Relaxed structures from a DFT study of Ta(CH3)(NH3)Cl2 adsorbed on N-terminated ε-TaN(10-11)

They can include metastable forms and reference structures, such as a clean host or a free molecule. Learned potentials proposed many of the starting structures, and made any amorphous part.

A slab (CCl2H6N49Ta49), relaxed in rev-vdW-DF2 with the first 56 atoms held:
107
Lattice="10.7408 0 0 0 10.4199 0 0 0 27.5" pbc="T T F"
N 3.712 1.023 6
N 9.083 3.628 6
N 3.712 6.233 6
N 9.083 8.838 6
Ta 5.541 0 6.553
Ta 0.17 2.605 6.553
Ta 5.541 5.21 6.553
Ta 0.17 7.815 6.553
Ta 2.224 0 6.961
N 7.594 0.559 6.961
Ta 7.594 2.605 6.961
N 2.224 3.164 6.961
Ta 2.224 5.21 6.961
N 7.594 5.769 6.961
Ta 7.594 7.815 6.961
N 2.224 8.374 6.961
Ta 9.648 0 7.369
Ta 4.277 2.605 7.369
Ta 9.648 5.21 7.369
Ta 4.277 7.815 7.369
N 0.735 1.023 7.922
N 6.106 3.628 7.922
N 0.735 6.233 7.922
N 6.106 8.838 7.922
N 5.292 1.023 8.447
N 10.662 3.628 8.447
N 5.292 6.233 8.447
N 10.662 8.838 8.447
Ta 7.12 0 9
Ta 1.75 2.605 9
Ta 7.12 5.21 9
Ta 1.75 7.815 9
Ta 3.803 0 9.408
N 9.174 0.559 9.408
Ta 9.174 2.605 9.408
N 3.803 3.164 9.408
Ta 3.803 5.21 9.408
N 9.174 5.769 9.408
Ta 9.174 7.815 9.408
N 3.803 8.374 9.408
Ta 0.486 0 9.816
Ta 5.857 2.605 9.816
Ta 0.486 5.21 9.816
Ta 5.857 7.815 9.816
N 2.315 1.023 10.369
N 7.685 3.628 10.369
N 2.315 6.233 10.369
N 7.685 8.838 10.369
N 6.872 1.023 10.894
N 1.501 3.628 10.894
N 6.872 6.233 10.894
N 1.501 8.838 10.894
Ta 8.7 0 11.447
Ta 3.33 2.605 11.447
Ta 8.7 5.21 11.447
Ta 3.33 7.815 11.447
N 5.38 3.157 11.848
Ta 5.4 10.394 11.848
N 0.013 0.555 11.853
Ta 0.021 2.596 11.855
Ta 5.376 5.203 11.862
N 0.009 5.763 11.865
Ta 0.019 7.805 11.853
N 5.387 8.352 11.865
Ta 2.074 0 12.259
Ta 7.434 2.603 12.268
Ta 2.06 5.208 12.291
Ta 7.436 7.817 12.267
N 3.92 1.005 12.784
N 9.274 3.632 12.798
N 3.877 6.231 12.808
N 9.271 8.847 12.786
N 8.422 1.015 13.332
N 3.067 3.585 13.336
N 3.054 8.824 13.305
N 8.402 6.212 13.398
Ta 10.337 0.015 13.933
Ta 4.993 2.571 13.913
Ta 10.293 5.212 13.904
Ta 4.961 7.786 13.94
Ta 1.513 7.872 14.245
N 1.655 0.56 14.322
Ta 1.537 2.57 14.27
N 7.01 3.171 14.34
Ta 6.822 5.18 14.254
N 6.976 8.398 14.319
Ta 6.892 10.412 14.272
N 1.594 5.822 14.41
Ta 3.729 0.015 14.595
Ta 9.115 2.618 14.587
Ta 9.037 7.924 14.626
Ta 3.669 5.126 14.691
N 5.38 0.957 15.162
N 5.368 6.163 15.155
N 0.035 8.809 15.159
N 0.039 3.576 15.3
Ta 1.275 4.837 16.313
H 4.331 4.162 16.417
Cl 9.43 6.13 16.363
C 3.379 4.42 16.998
H 0.984 7.651 17.126
H 2.584 7.273 17.282
N 1.633 6.894 17.388
H 3.226 3.44 17.475
H 3.688 5.137 17.782
H 1.479 6.683 18.383
Cl 0.573 4.091 18.474
